Simulation summary

When In7GaP5Sb3 [R3m] (+1.5% biaxial strain in the (0001) plane) is calculated with HSEsol, the volume is 28.0 Å³ per atom.